Calculated properties

Within DFT (PBE), PdNi3Ge2Si2 (space group Pm) (-3% uniaxial strain along [100]) is found to have an average volume per atom of 13.6 Å3/atom.
Mo<sub>4</sub>SSe<sub>7</sub> (space group P3m1) (+1.6% biaxial strain parallel to (0001), zero out-of-plane strain) was studied in HSE06@PBE, where its calculated energy gap equals 0.99 eV.
Sb<sub>2</sub>Te<sub>3</sub> (space group R-3m) (+2% isotropic strain within the (0001) plane) was studied in r2SCAN+D3(BJ), where its energy relative to the unstrained structure equals 5.827 meV/atom and its mean biaxial stress (tension positive) equals 1.410 GPa.
Ta2O5 (space group Cmmm) (-1.5% uniaxial strain along [100]) was studied in DFT (PBE), where its distance from Ta to its farthest first-shell neighbor equals 2.245 Å and its mean lateral strain ε<sub>lat</sub> equals 0.452 %.